First-principles data

When Ti₄S₇O [P1, triclinic] is calculated with DFT-PBEsol (remark: doubtful: the result may have an error that comes from the set-up or the analysis), the mean first-shell distance at the Ti site is 2.254 Å.